DFT results

crystal & space group & system & theory & result \\
\hline
CrAu4 & I4/m & (110) surface plane, slab thickness = 4.6 Å & MACE-MPA-0 (machine-learned potential) & surface energy γ 0.91 J/m² \\
In3GaSe2TeS & P31m & - & PBE+D3(BJ) & electron effective mass m* 0.09 mₑ \\
MgBe3O4 & Cm & (010) surface plane, slab thickness = 5.7 Å & HSE06@PBE & calculated lowest direct bandgap 5.748 eV \\
ordered In0.6Ga0.4As & Cm & (11-20) surface plane, slab thickness = 4.2 Å & DFT (r2SCAN) & IP 5.41 eV \\